compound & functional & remark & shortest adatom–Mo bond length at the global-minimum site [Å] & adsorption height at the most stable site, measured from the clean surface's topmost atom [Å] & Bader charge at the most stable site [e] & adatom local spin magnetic moment, magnitude, by Hirshfeld analysis at the energetically most favorable site [Bohr magnetons] \\
\hline
one adsorbed Sn atom on an Mo(211) substrate & r2SCAN+rVV10 & the slab's magnetism may be an artefact & 2.80 & 1.47 & -0.31 & 0.01 \\